Simulation summary

| crystal | symmetry | case | method | result | experiment |
|---|---|---|---|---|---|
| monoclinic HgBe$_2$Te$_3$ | No. 9 | - | HSE06 | calculated band gap 2.1 eV | - |
| tetragonal CsSc$_2$ThTe$_2$ | No. 123 | (001) surface | r2SCAN | surface energy per unit area 0.2 J/m² | - |
| monoclinic Zr$_6$ON$_5$ | No. 12 | (131) surface | the study of adsorption in HSE06 (starting from r2SCAN's structures) | E$_{ads}$ of CO (HSE06) -1.12 eV | - |
| monoclinic La$_4$Y$_2$O$_9$ | No. 12 | - | r2SCAN | cell volume per atom 15 Å^3/atom | - |
| monoclinic RuAsP | No. 14 | Cd at an interstitial site | the study of a defect (r2SCAN, against HSE06's band edges) | defect formation energy for a midgap Fermi level, minimized over the allowed atomic chemical potentials 5.15 eV; interstitial formation energy at mid-gap (elemental reference) 5.15 eV | - |
| SrTa2O6 | P-31m | - | HSE06 | calculated direct band gap 6.06 eV; bandgap calculated with spin–orbit coupling (SOC) 6.01 eV | SrTa2O6 (orthorhombic, Pnma): band gap 4.4 eV |
| triclinic AuC$_{12}$F$_{23}$ | No. 1 | spin polarisation off | rev-vdW-DF2 | formation energy -1.1 eV/atom | - |
| tetragonal CsKBa$_5$Nb$_8$O$_{26}$ | No. 123 | - | r2SCAN | theoretical density 5.14 g/cm^3; signed distance to the hull of all other phases (positive above) 35 meV atom⁻¹; cohesive energy of the solid 6.38 eV/atom | - |
| monoclinic InTaO$_3$ | No. 12 | - | r2SCAN | cell volume per atom 17 Å^3/atom | - |
| monoclinic WNiB | No. 12 | - | r2SCAN | calculated band gap 0.0 eV | - |
| tetragonal Si$_{15}$C$_{13}$O$_4$ | No. 119 | - | HSE06 | calculated direct band gap 2.56 eV | - |
| orthorhombic CuHgSeBr | No. 51 | (001) surface | r2SCAN+rVV10 | surface energy per unit area 0.3 J/m² | - |